Computed values

Calculations on bare ZrN(100) following iodine adsorption, 7.2 × 10¹⁴ cm⁻² I added (simulation cell with a 0.84 nm² cross-section parallel to the surface) with r²SCAN+rVV10 (remark: from a provisional projection) yield a mean I-Zr ICOHP (added I bonded to 2 Zr) of -2.43 eV and a mean I-Zr bond order ICOBI (added I bonded to 2 Zr) of 0.53.